DFT results

We ran PBEsol ΔSCF on r2SCAN+rVV10 geometries on a C atom (bonded to N and 2 C; C-N 1.36 Å, C-C 1.40 to 1.41 Å) of intact adsorbed benzotriazole on hydroxylated monoclinic HfO₂(-111) surface (2.3 terminal OH/nm², 2.3 bridging OH/nm²) (at a coverage of 0.76/nm²) (remark: not checked against measurements) and found that its core-level C 1s binding-energy shift (relative to C bonded to N and 2 C in gaseous benzotriazole, 1.38, 1.40 and 1.41 Å from its heavy neighbours) is -0.26 eV.
We ran r2SCAN + SOC on NiYGe₃ (#65) (r²SCAN geometry, a < c < b setting) and found that its areal ballistic conductance for transport normal to the (111) plane is 0.396 ×10¹⁵ S/m².
We ran DFT (r2SCAN) on a complex of added fluorine and a trivalent silicon center (back-bonded to three C) near the interface in SiO₂-covered 4H-SiC(1-100) (0.3 Å deep in the 4H-SiC, measured from interface 1) (remark: one site in one model; the site was built around H, so may be tight; a lower structure may be missing; not checked against measurements) and found that its energy required to remove the F atom to a free neutral atom at fixed defect charge 0 is 6.56 eV, its Eb(F) (free-atom reference, EF = EV of 4H-SiC, positive if bound) is 5.47 eV, its Eb vs. free F atom (EF = Ev + Eg/2 in 4H-SiC, > 0 if bound) is 6.56 eV and its binding energy relative to an isolated F atom with the Fermi level at the conduction band minimum of 4H-SiC (positive = bound) is 6.50 eV.
We ran ωB97X-D3(BJ) on gaseous Hthd⁺ (doublet, cation of: 2,2,6,6-tetramethyl-3,5-heptanedione (enol)) and found that its stockholder (Hirshfeld) charge on the O atom that carries no H is -0.13 e, its lowest net spin Nα − Nβ on one CH₃ group (Hirshfeld partitioning) is 0.00, its highest spin population of a single CH₃ unit from Hirshfeld analysis is 0.01, its lowest Hirshfeld spin population on one C atom that bears no H is 0.00, its highest Hirshfeld spin population on one C atom that bears no H is 0.07 and its OH group Hirshfeld spin population is 0.13.